We ran r²SCAN+SOC on Zr3Si in P42/n and found that its calculated Eg is 0.00 eV. In experiments on it, the band gap is 0 eV (Ti3P type, a metal, no gap).
When orthorhombic GeSiO4 in #65 (ε_[100] = -2%, uniaxial) is calculated with GW (G0W0 from PBE), the calculated Eg is 5.69 eV.
We ran GW (G0W0 from PBE) on orthorhombic BC2N in #17 and found that its calculated Eg is 3.54 eV. In experiments on BC2N (phase not stated), the band gap is 2.0 eV.
When Zr2GeSiO8 in I-4 is calculated with PBEsol, the calculated Eg is 4.08 eV.
We ran LDA on monoclinic BiMnTe3 in #12 and found that its calculated Eg is 0.00 eV.
We ran optB88-vdW on wurtzite AlN and found that its calculated Eg is 4.29 eV. In the lab, it shows a band gap of 6.2 eV (2H, 300 K).
When orthorhombic Fe2PtPd in #65 (lattice parameters set to Fe2PtNi values) is calculated with r²SCAN, the calculated Eg is 0.00 eV.
When orthorhombic NbWMo2S8 in #25 (ε_biax = -2% in the (010) plane) is calculated with GFN1-xTB (tight binding) (remark: doubtful: it relaxed to a cell whose proportions differ from the given one's by over 8%), the calculated Eg is 0.00 eV.
When LaYSc2O6 in P4/mmm (on the lattice of LaYAl2O6) is calculated with PBE, the calculated Eg is 2.38 eV.
We ran PBEsol on tetragonal Pt3Ni3Sb2 in #115 and found that its calculated Eg is 0.00 eV.
When monoclinic MgCd2HgTe4 in #8 is calculated with HSE06+D3(BJ), the calculated Eg is 1.52 eV.
When Cd2TiSnO6 in R3 (+1% biaxial strain in the (0001) plane) is calculated with HSE06, the calculated Eg is 3.68 eV.
We ran r²SCAN on rhombohedral LuAu3Al7 in #167 and found that its calculated Eg is 0.00 eV.
We ran HSE06@PBE on a 2D form of Sb3GaSe4Te2 (remark: doubtful: the k-points may have missed a band edge, or a crossing of bands) and found that its calculated Eg is 0.87 eV.
We ran HSE06 on Sr2ZrTiO6 in P4mm and found that its calculated Eg is 4.16 eV.
We ran r²SCAN on tetragonal Na3V6N11 in #100 (ε_biax = +1.2% in the (100) plane) and found that its calculated Eg is 1.02 eV.